Computed values

r2SCAN ΔSCF on r2SCAN+rVV10 geometries predicts that a surface O atom (bonded to 2 Hf, and to Ti of the adsorbate; 0.2 Å above the adsorbate-free surface's top heavy atom) beside reacted TiI4 (split into I3Ti (on Hf and O) and I (on Hf)) on clean (-111)-oriented monoclinic HfO2 surface (θ = 0.76 nm⁻²) (remark: its lab check passed, but had no case like this; other products may be lower) has a BE(O 1s) relative to E_vac of the surface prior to adsorption (single-line experimental calibration) of 536.15 eV, an O 1s chemical shift referenced to the substrate's own O 1s line of 0.66 eV, an O 1s CLS in the initial-state approximation, relative to the substrate peak of 0.94 eV and a final-state contribution to the O 1s core-level shift relative to the substrate peak of -0.28 eV.